Computed values

1. NiCaP₂O₇ (space group #2): r2SCAN+U magnetization M 0.00 μ_B/atom
2. Cu₃Y₂Si (space group #25): r²SCAN magnetization M 0.00 μ_B/atom
3. V₈InZn₁₆Bi₇O₄₈ (space group #1): r²SCAN magnetization M 0.00 μ_B/atom
4. Sn₈CrBa₁₅Te₂₄ (space group #1): HSEsol (remark: the magnetic order is undecided) magnetization M 0.08 μ_B/atom
5. Co2BeSi (space group P4/mmm): r²SCAN magnetization M 0.00 μ_B/atom
6. In₂Mg₂S₅ (space group #164): r²SCAN magnetization M 0.00 μ_B/atom
7. Bi₃Sr₂ (space group #52): r²SCAN magnetization M 0.00 μ_B/atom
8. BaTeO4 (space group P21/c): r²SCAN magnetization M 0.00 μ_B/atom